Cu2CdSiSTeSe2 [Cm] by TPSS -> computed electronic band gap 0.6 eV
rhombohedral MgInAlO$_4$ (magnesium indium aluminum oxide) [R3m] by TASK -> electron effective mass m* 0.39 m_e
WCu3 [Pm-3m], on the lattice of WRu3 by r²SCAN -> mean nearest-neighbor separation 2.710 Å, avg. NN distance at the Cu site (12 neighbors) 2.710 Å
MoNi2Cu [P4/mmm], on the lattice of MoPt2Cu by PBEsol -> computed electronic band gap 0.0 eV